DFT results

compound  space group  system  method  remark  highest-frequency Γ mode without LO–TO splitting [cm⁻¹]
Li3ClI2  Imm2  +1.5% biaxial strain in the (001) plane  PBEsol  without LO-TO splitting  355
AlGaSeTe3Zn  P1  on the lattice of ZnInAlSeTe3  r²SCAN  without LO-TO splitting  322
Ba2F6Zn  P-3m1  -  r²SCAN  without LO-TO splitting  452
CaAgIn2  R3m  -  PBEsol  without LO-TO splitting  172
Cu3Pt2Sr  P6/mmm  -  SevenNet-l3i5 (machine-learned potential)  without LO-TO splitting  228
ordered Zn0.25Hg0.75S  Amm2  on the lattice of ZnHg3Se4  BEEF-vdW  without LO-TO splitting  225
Ag2CsF6Rh  R-3  +1.6% uniaxial strain along [11-20], other dimensions held  r²SCAN  without LO-TO splitting  509
Ag4Al3  Immm  -1% biaxial strain in the (001) plane  PET-MAD-S 1.6 (machine-learned potential)  without LO-TO splitting  275
ordered Ga0.5Al0.5P  R3m  +1.5% biaxial strain in the (0001) plane, other dimensions held  PBEsol  without LO-TO splitting  422
AuInSn  Ima2  -  r²SCAN  without LO-TO splitting  134
In2O5Pb3Se  P4/mmm  -  HSE12s  without LO-TO splitting  699
AlAuS2  Pccm  -  rev-vdW-DF2  without LO-TO splitting  496